Computed values

Q: What does ωB97M-V/C-PCM//B3LYP-D4 with no outer waters and a literature proton hydration energy give for the acid ionization [Hf(C3H2O4)2(H2O)3](aq) ⇌ H⁺(aq) + [Hf(C3H2O4)2(OH)(H2O)2]⁻(aq) (ligand, in any protonation state: malonate) (remark: the same calculation in ωB97M-V/SMD missed its lab check)?
A: The pK_a at 25 °C is -5.0.